| Crystal | Symmetry | System | experiment | Method | Remark | E$_{form}$ [eV/atom] |
|---|---|---|---|---|---|---|
| Al$_2$RhLi | Fm$\bar{3}$m | - | - | MS2 | doubtful: it includes the strain energy of another functional's geometry | -0.67 |
| CrLiAsBr | P3m1 | - | - | MACE-MPA-0 (machine-learned potential) | - | -0.56 |
| Ag5CuSn2 | Pmm2 | - | - | PBEsol | doubtful: it includes the strain energy of another functional's geometry | -0.01 |
| ordered In$_{0.5}$Al$_{0.5}$Sb | Cm | - | - | PBEsol | - | -0.08 |
| Pd5ZnSe | P4/mmm | - | - | PBE | doubtful: it includes the strain energy of another functional's geometry | -0.29 |
| In$_3$As$_2$Sb | I$\bar{4}$m2 | - | - | PBEsol | - | -0.14 |
| TiGeSi$_2$O$_8$ | P3m1 | - | - | SCAN | doubtful: it includes the strain energy of another functional's geometry | -2.70 |
| In2GeSiO7 | Cm | - | - | SevenNet-0 (machine-learned potential) | - | -1.97 |
| TaAu$_3$Se$_3$S | R3m | - | - | PBE | - | -0.35 |
| ZnAuSc | Cmcm | - | - | AM05 | doubtful: it includes the strain energy of another functional's geometry | -0.61 |
| Ag2SnPbI6 | P4/m | - | - | PBEsol | - | -0.22 |
| Mg$_3$Ca$_3$N$_4$ | P2/m | - | - | PET-OMat-S (machine-learned potential) | - | -0.72 |
| Al$_2$Ca | P6/mmm | initial symmetry P6/mmm | Al2Ca (Fd-3m): formation enthalpy = -100 kJ/mol | r2SCAN | - | -0.28 |
| ordered CuGeSeTe$_{0.5}$S$_{0.5}$ | Pm | - | - | optB88-vdW | doubtful: it includes the strain energy of another functional's geometry | -0.14 |
| NbSiO4 | I-4m2 | - | - | PBE | doubtful: it includes the strain energy of another functional's geometry | -2.34 |
| NbSiC2 | P3m1 | - | - | MACE-MPA-0 (machine-learned potential) | - | -0.05 |